DFT results

cubic SrCoAs in No. 198 / r2SCAN / compression modulus 50 GPa
monoclinic Fe$_{5}$Rh$_{2}$Pd$_{3}$ in No. 12 / r2SCAN / compression modulus 189 GPa
orthorhombic Ca$_{4}$InBi in No. 26 / r2SCAN+rVV10 / compression modulus 29 GPa
Lu4Hf6Ga2N5 in C2/m / PBEsol / compression modulus 156 GPa
Ag2CdGeSeS3 in No. 7 / r2SCAN / compression modulus 55 GPa
orthorhombic Pd$_{4}$Ag$_{3}$Hg in No. 63 / r2SCAN / compression modulus 138 GPa
trigonal Bi$_{2}$Se in No. 164 / PBEsol / compression modulus 38 GPa
SrMgCdP2 in P21/c / PBEsol / compression modulus 59 GPa
cubic Ac$_{2}$MgIr in No. 225 / r2SCAN+rVV10 / compression modulus 60 GPa
Nb4Al4Si7C14 in P3m1 / r2SCAN / compression modulus 229 GPa
tetragonal Cs$_{2}$Mg$_{25}$Te$_{26}$ in No. 115 / r2SCAN+rVV10 / compression modulus 36 GPa
monoclinic CuZr$_{2}$N$_{2}$S$_{2}$ in No. 10 / PBEsol / compression modulus 116 GPa
monoclinic Cu$_{2}$Ta$_{4}$O$_{11}$ in No. 14 / r2SCAN / compression modulus 194 GPa
hexagonal HfRu$_{3}$Be$_{2}$Al$_{6}$ in No. 191 / r2SCAN / compression modulus 164 GPa
tetragonal Be$_{4}$ThN$_{4}$ in No. 125 / r2SCAN / compression modulus 201 GPa
Ag2W5S12 in P2 / r2SCAN+rVV10 / compression modulus 40 GPa